Computed values

formula  space group  functional  calculated electronic band gap [eV]
C15 TiCo2  Fd-3m  DFT-r2SCAN  0.00